Calculated properties

hydroxylated m-HfO2(-111) with 2.3 terminal and 2.3 bridging OH groups per nm², band of the S-C stretch of CH3 bonded to S (mixed with the skeletal bend at S bonded to C and three O; one mode per cell) at the reacting site after the step OH* + MeSO3H → O3SMe* + H2O, 1.3 nm² cell | r²SCAN+rVV10 (remark: the product may have lower forms) | average bond length for the stretching mode 1.757 angstrom | Cartesian interatomic force constant along the bond 16.6 eV/Å² | contrib. of named motion to band 60 %
the gas-phase reaction Ru(C2H5)Cp(CO)2 + Si(OH)(NH2)3 → Ru(OSi(NH2)3)Cp(CO)2 + C2H6, second reactant: a molecular model of a silanol on nitride; surface modeled: silicon nitride | transition-state theory with Eckart tunneling on PBE0-D3(BJ)//ωB97X-D3(BJ) (remark: not checked against measurements; another of the model's groups binds in the highest saddle, which may lie too low) | log10 k at 100 °C (high-pressure limit, k in cm³ molecule⁻¹ s⁻¹) -36.2 | log10 k at 200 °C (high-pressure limit, k in cm³ molecule⁻¹ s⁻¹) -32.4 | log10 k at 300 °C (high-pressure limit, k in cm³ molecule⁻¹ s⁻¹) -29.8 | log10 k at 400 °C (high-pressure limit, k in cm³ molecule⁻¹ s⁻¹) -27.9
H-Ge(111) surface with each top Ge atom singly terminated, etch step (*Ge)GeH2(OH) + HF(g) → *GeH + GeH2F(OH)(g) (HF breaking the last Ge-Ge back bond), 1.25 nm² cell | HSE06-D3(BJ)//r²SCAN+rVV10 (remark: r2SCAN+rVV10 missed its lab check on barriers) | E_a (from the adsorbed state) 2.15 eV | transition-state energy relative to the separated reactants 1.64 eV | E_a,rev (from adsorbed products) 1.77 eV
O atom in an interstitial position near the boundary between monoclinic HfO2(001) and amorphous SiO2, 5.1 Å into the monoclinic HfO2 from interface 2, bonded to 3 Hf + 1 O at charge +2, bonded to 3 Hf at charge -2 | HSE06 (remark: one site in one model; the defect moves or rebonds away from this site) | total spin magnetic moment (q = -1) 1 Bohr magnetons | shortest bond length of the O atom, to Hf, charge state -1 2.048 angstrom | partial charge of the oxygen atom from intrinsic atomic orbitals, charge state -1 -0.74 e | largest atomic Hirshfeld spin population, on O, charge state -1 0.51 Bohr magnetons